First-principles data

[r²SCAN ΔSCF on r²SCAN+rVV10 geometries] bare α-Al2O3(0001), surface Al atom (bonded to 3 O, and to O of the adsorbate; 0.4 Å above the adsorbate-free surface's top heavy atom) beside adsorbed atomic O, coverage 0.73 per nm²: Al 2p3/2 BE shift from the substrate signal = 0.26 eV, initial-state part of BE(Al 2p3/2) − BE(substrate Al 2p3/2) = -0.24 eV, final-state (screening) contribution to the Al 2p3/2 binding energy shift from the substrate line = 0.50 eV